| Crystal | Symmetry | Theory | G-modulus [GPa] | E [GPa] | Poisson's ratio | Theoretical density [g/cm³] | K [GPa] | Universal anisotropy factor AU |
|---|---|---|---|---|---|---|---|---|
| titanium iridium sulfide (TiIrS4) | No. 10 | r2SCAN+rVV10 | 27.1 | 68.5 | 0.26 | 5.60 | 37.8 | 3.3 |